Computed values

Q: What does r2SCAN give for Ba1 Cs3 I5 (Cm, monoclinic)?
A: The formation enthalpy is -1.8 eV per atom.

Q: What does HSE06 give for O4 Si1 V2 (Fd-3m, cubic)?
A: The formation enthalpy is -2.7 eV per atom.